Calculated properties

According to r²SCAN+rVV10, wurtzite GaN with Y on 16.7% of the cation sites ((0001) film at -1% biaxial strain, one quasi-random Ga40Y8N48 cell, single domain) has a clamped-ion piezoelectric constant e33 of -0.91 C/m², an internal-strain part of the piezoelectric constant e33 of 2.04 C/m² and a clamped-ion elastic constant C33 of 401 GPa. According to r²SCAN+rVV10, GaN (wurtzite), Sc content 8.33% of cation sites ((0001) monodomain film, in-plane biaxial strain +2%, a single quasi-random Ga₄₄Sc₄N₄₈ configuration) has a clamped-ion piezoelectric constant e33 of -0.80 C/m², an internal-strain part of the piezoelectric constant e33 of 2.14 C/m² and a clamped-ion elastic constant C33 of 406 GPa.